Computed values

Mg3AuIn (space group Pm-3m) was studied in r²SCAN, where its Au 5d electron count per atom (filled states) equals 9.8, its occupied Au 5d band center relative to the Fermi level equals -5.15 eV, its In 5s electron count per atom (filled states) equals 1.7, its occupied In 5s band center relative to the Fermi level equals -5.76 eV, its In 5p electron count per atom (filled states) equals 3.5 and its occupied In 5p band center relative to the Fermi level equals -2.79 eV. Ca2ZrPt4Ge3 (space group P-4m2) was studied in r²SCAN, where its Zr 4d electron count per atom (filled states) equals 3.1, its occupied Zr 4d band center relative to the Fermi level equals -2.89 eV, its Pt 5d electron count per atom (filled states) equals 9.0, its occupied Pt 5d band center relative to the Fermi level equals -3.98 eV, its Ge 4s electron count per atom (filled states) equals 1.5 and its occupied Ge 4s band center relative to the Fermi level equals -9.34 eV. Within r²SCAN, Co2Pt (space group Cmcm) is found to have a Co 3d electron count per atom (filled states) of 7.7, an occupied Co 3d band center relative to the Fermi level of -2.74 eV, a Pt 5d electron count per atom (filled states) of 9.0 and an occupied Pt 5d band center relative to the Fermi level of -4.04 eV. Within r2SCAN+rVV10, C24H20N4O4 (space group P-1) is found to have a C 2p electron count per atom (filled states) of 2.6, a centroid of the occupied C 2p PDOS (E_VBM = 0) of -5.48 eV, a H 1s electron count per atom (filled states) of 0.6, a centroid of the occupied H 1s PDOS (E_VBM = 0) of -6.74 eV, an O 2p electron count per atom (filled states) of 4.7 and a centroid of the occupied O 2p PDOS (E_VBM = 0) of -3.38 eV. Within r²SCAN, HfNb2B6 (space group P6/mmm) is found to have a Hf 5d electron count per atom (filled states) of 3.1, an occupied Hf 5d band center relative to the Fermi level of -4.89 eV, a Nb 4d electron count per atom (filled states) of 4.1, an occupied Nb 4d band center relative to the Fermi level of -4.41 eV, a B 2p electron count per atom (filled states) of 2.5 and an occupied B 2p band center relative to the Fermi level of -6.01 eV. Within r2SCAN+U+rVV10, CsMn2PdBr8 (space group P-1) is found to have a Cs 5p electron count per atom (filled states) of 6.0, a centroid of the occupied Cs 5p PDOS (E_VBM = 0) of -6.79 eV, a Mn 3d electron count per atom (filled states) of 5.2, a centroid of the occupied Mn 3d PDOS (E_VBM = 0) of -3.38 eV, a Pd 4d electron count per atom (filled states) of 8.7 and a centroid of the occupied Pd 4d PDOS (E_VBM = 0) of -3.11 eV. Ta5Ga2As (space group Fmmm) was studied in r²SCAN, where its As 4s electron count per atom (filled states) equals 1.4, its occupied As 4s band center relative to the Fermi level equals -12.72 eV, its As 4p electron count per atom (filled states) equals 3.5 and its occupied As 4p band center relative to the Fermi level equals -5.02 eV. LaPd15Bi4 (space group P4/mmm) was studied in r²SCAN, where its Bi 6s electron count per atom (filled states) equals 1.7, its occupied Bi 6s band center relative to the Fermi level equals -11.52 eV, its Bi 6p electron count per atom (filled states) equals 3.0 and its occupied Bi 6p band center relative to the Fermi level equals -4.67 eV. K2B12H12 (space group Fm-3) was studied in r²SCAN, where its K 3p electron count per atom (filled states) equals 6.0, its centroid of the occupied K 3p PDOS (E_VBM = 0) equals -11.54 eV, its B 2p electron count per atom (filled states) equals 2.5, its centroid of the occupied B 2p PDOS (E_VBM = 0) equals -2.20 eV, its H 1s electron count per atom (filled states) equals 1.0 and its centroid of the occupied H 1s PDOS (E_VBM = 0) equals -2.41 eV. Within r²SCAN, URuS3 (space group Pnma) is found to have a U 6d electron count per atom (filled states) of 2.4, a U 5f electron count per atom (filled states) of 3.0, a centroid of the occupied U 5f PDOS (E_VBM = 0) of -0.88 eV, a Ru 4d electron count per atom (filled states) of 7.0, a centroid of the occupied Ru 4d PDOS (E_VBM = 0) of -2.44 eV and a S 3p electron count per atom (filled states) of 4.3. Sr2Ni (space group Pnma) was studied in r2SCAN+rVV10, where its Ni 3d electron count per atom (filled states) equals 9.1 and its occupied Ni 3d band center relative to the Fermi level equals -1.65 eV. Within r²SCAN, Hf2MoNi (space group Fm-3m) is found to have a Hf 5d electron count per atom (filled states) of 3.0, an occupied Hf 5d band center relative to the Fermi level of -2.16 eV, a Mo 4d electron count per atom (filled states) of 5.6, an occupied Mo 4d band center relative to the Fermi level of -1.56 eV, a Ni 3d electron count per atom (filled states) of 8.8 and an occupied Ni 3d band center relative to the Fermi level of -2.21 eV. Within r2SCAN+rVV10, KSm2Sb3Se8 (space group Pnma) is found to have a K 3p electron count per atom (filled states) of 6.0, a centroid of the occupied K 3p PDOS (E_VBM = 0) of -13.62 eV, a Sm 5d electron count per atom (filled states) of 1.9, a Sb 5s electron count per atom (filled states) of 1.9, a centroid of the occupied Sb 5s PDOS (E_VBM = 0) of -8.44 eV and a Sb 5p electron count per atom (filled states) of 2.5. Sc2Mo4Cu3C3 (space group C2/c) was studied in r²SCAN, where its C 2p electron count per atom (filled states) equals 3.1 and its occupied C 2p band center relative to the Fermi level equals -4.79 eV. RbScInTe3 (space group P21/m) was studied in r2SCAN+rVV10, where its In 5p electron count per atom (filled states) equals 1.8, its Te 5s electron count per atom (filled states) equals 1.8, its occupied Te 5s band center relative to the Fermi level equals -10.56 eV, its Te 5p electron count per atom (filled states) equals 4.6 and its occupied Te 5p band center relative to the Fermi level equals -2.04 eV. Within r2SCAN+rVV10, TlSrAcBr6 (space group P-31c) is found to have a Br 4p electron count per atom (filled states) of 5.5 and a centroid of the occupied Br 4p PDOS (E_VBM = 0) of -1.57 eV. Within r²SCAN, Hf2Ni2Ir4B (space group I4/mmm) is found to have a Hf 5d electron count per atom (filled states) of 2.9, an occupied Hf 5d band center relative to the Fermi level of -3.59 eV, a Ni 3d electron count per atom (filled states) of 8.8, an occupied Ni 3d band center relative to the Fermi level of -2.12 eV, an Ir 5d electron count per atom (filled states) of 8.0 and an occupied Ir 5d band center relative to the Fermi level of -3.46 eV. Ti2Pd3Au (space group P4mm) was studied in r²SCAN, where its Ti 3d electron count per atom (filled states) equals 2.7, its occupied Ti 3d band center relative to the Fermi level equals -2.21 eV, its Pd 4d electron count per atom (filled states) equals 9.3, its occupied Pd 4d band center relative to the Fermi level equals -3.28 eV, its Au 5d electron count per atom (filled states) equals 9.6 and its occupied Au 5d band center relative to the Fermi level equals -5.12 eV. FeNi2Pt8 (space group C2/m) was studied in r²SCAN, where its Fe 3d electron count per atom (filled states) equals 6.4, its occupied Fe 3d band center relative to the Fermi level equals -3.97 eV, its Ni 3d electron count per atom (filled states) equals 8.7, its occupied Ni 3d band center relative to the Fermi level equals -2.07 eV, its Pt 5d electron count per atom (filled states) equals 9.0 and its occupied Pt 5d band center relative to the Fermi level equals -3.59 eV. Within r²SCAN, La(SO4)Br (space group C2/m) is found to have a Br 4p electron count per atom (filled states) of 5.4, a centroid of the occupied Br 4p PDOS (E_VBM = 0) of -1.42 eV, an O 2p electron count per atom (filled states) of 4.8 and a centroid of the occupied O 2p PDOS (E_VBM = 0) of -4.59 eV. Within r²SCAN, ScTi2Sn (space group Cmcm) is found to have a Sc 3d electron count per atom (filled states) of 1.8, an occupied Sc 3d band center relative to the Fermi level of -1.62 eV, a Ti 3d electron count per atom (filled states) of 2.9, an occupied Ti 3d band center relative to the Fermi level of -1.30 eV, a Sn 5s electron count per atom (filled states) of 1.4 and an occupied Sn 5s band center relative to the Fermi level of -7.82 eV. Ca6IrZn2 (space group P21/c) was studied in r²SCAN, where its Ir 5d electron count per atom (filled states) equals 8.9, its occupied Ir 5d band center relative to the Fermi level equals -2.11 eV, its Zn 3d electron count per atom (filled states) equals 10 and its occupied Zn 3d band center relative to the Fermi level equals -7.34 eV. Within r²SCAN, Sr2BiOsO6 (space group C2/m) is found to have a Bi 6s electron count per atom (filled states) of 1.7, a centroid of the occupied Bi 6s PDOS (E_VBM = 0) of -8.86 eV, a Bi 6p electron count per atom (filled states) of 1.3, a centroid of the occupied Bi 6p PDOS (E_VBM = 0) of -5.20 eV, an Os 5d electron count per atom (filled states) of 5.3 and a centroid of the occupied Os 5d PDOS (E_VBM = 0) of -4.30 eV. Within r2SCAN+U, GaAlVF6 (space group P312) is found to have a Ga 4s electron count per atom (filled states) of 1.9, a centroid of the occupied Ga 4s PDOS (E_VBM = 0) of -3.55 eV, a Ga 4p electron count per atom (filled states) of 0.4, a centroid of the occupied Ga 4p PDOS (E_VBM = 0) of -6.63 eV, an Al 3p electron count per atom (filled states) of 0.5 and a centroid of the occupied Al 3p PDOS (E_VBM = 0) of -7.55 eV. Within r²SCAN, La6Zn5In (space group Cmmm) is found to have a La 5d electron count per atom (filled states) of 2.6, an occupied La 5d band center relative to the Fermi level of -1.57 eV, a La 4f electron count per atom (filled states) of 0.2, an occupied La 4f band center relative to the Fermi level of -0.93 eV, a Zn 3d electron count per atom (filled states) of 9.9 and an occupied Zn 3d band center relative to the Fermi level of -7.17 eV. Mn3GeO6 (space group R3) was studied in r2SCAN+U, where its O 2p electron count per atom (filled states) equals 5.1 and its centroid of the occupied O 2p PDOS (E_VBM = 0) equals -4.05 eV. Sc6MgAl3 (space group P21/m) was studied in r²SCAN, where its Sc 3d electron count per atom (filled states) equals 1.9, its occupied Sc 3d band center relative to the Fermi level equals -1.23 eV, its Al 3p electron count per atom (filled states) equals 2.6 and its occupied Al 3p band center relative to the Fermi level equals -2.16 eV. Within r2SCAN+rVV10, Cs6H2ClF3 (space group C2/m) is found to have a F 2p electron count per atom (filled states) of 5.9 and a centroid of the occupied F 2p PDOS (E_VBM = 0) of -3.04 eV. Within r²SCAN, HfZrO (space group P3m1) is found to have a Hf 5d electron count per atom (filled states) of 2.7, an occupied Hf 5d band center relative to the Fermi level of -2.36 eV, a Zr 4d electron count per atom (filled states) of 2.9, an occupied Zr 4d band center relative to the Fermi level of -2.11 eV, an O 2p electron count per atom (filled states) of 4.9 and an occupied O 2p band center relative to the Fermi level of -7.30 eV. Sc6BTe5 (space group C2/m) was studied in r²SCAN, where its Sc 3d electron count per atom (filled states) equals 1.8, its occupied Sc 3d band center relative to the Fermi level equals -2.47 eV, its B 2p electron count per atom (filled states) equals 2.9, its occupied B 2p band center relative to the Fermi level equals -1.77 eV, its Te 5s electron count per atom (filled states) equals 1.7 and its occupied Te 5s band center relative to the Fermi level equals -12.23 eV. Au5Sn2Sb2 (space group C2/m) was studied in r2SCAN+rVV10, where its Sb 5s electron count per atom (filled states) equals 1.8, its occupied Sb 5s band center relative to the Fermi level equals -9.53 eV, its Sb 5p electron count per atom (filled states) equals 3.4 and its occupied Sb 5p band center relative to the Fermi level equals -3.82 eV. Within r²SCAN, ScZrTiAl (space group P4/nmm) is found to have a Sc 3d electron count per atom (filled states) of 1.9, an occupied Sc 3d band center relative to the Fermi level of -1.14 eV, a Zr 4d electron count per atom (filled states) of 3.3, an occupied Zr 4d band center relative to the Fermi level of -1.40 eV, a Ti 3d electron count per atom (filled states) of 2.9 and an occupied Ti 3d band center relative to the Fermi level of -1.19 eV.